Computed values

Within hybrid DFT (HSE06), Sn_In near the a-HfO<sub>2</sub>/a-In<sub>3</sub>GaZn<sub>2</sub>O<sub>8</sub> interface (site in the amorphous In<sub>3</sub>GaZn<sub>2</sub>O<sub>8</sub> film, 6.3 Å off interface 2, CN = 5 (O)) (remark: one site in one model; shallow levels aren't counted) is found to have a Fermi-level-independent charge state in the band gap of amorphous In<sub>3</sub>GaZn<sub>2</sub>O<sub>8</sub> of 1 e.